Computed values

| crystal | symmetry | case | theory | remark | electron affinity (EA) [eV] |
|---|---|---|---|---|---|
| gallium diiodide | C2 | (100)-oriented surface, 8.2 Å thick film | rMS-RPBEl | - | 3.48 |
| ordered ZnSe₀.₂Te₀.₈ | Cm | (010)-oriented surface, 6.4 Å thick film | HSE06 | - | 3.39 |
| silver astatide | F4̄3m | (110)-oriented surface, 14.1 Å thick film | r²SCAN+D3(BJ) | doubtful: the cells may differ in a second way, such as a distortion that only some of them made, so their differences needn't come from the stated change | 4.52 |
| CsHgBrI₂ | P2₁/m | (010)-oriented surface, 16.8 Å thick film | PBEsol | - | 3.83 |
| ordered HfS₁.₇₅Se₀.₂₅ | - | freestanding sheet | HSE12 | - | 4.85 |
| In5As4Sb | Imm2 | (100) surface, 8.7 Å film | HSE06 | - | 3.81 |
| LiCNS | Pnma | (010) surface, 9.1 Å film | vdW-DF3-opt2 | - | 2.38 |
| monoclinic sodium antimony disulfide | - | (001)-oriented surface, 14.2 Å thick film | r2SCAN | - | 3.85 |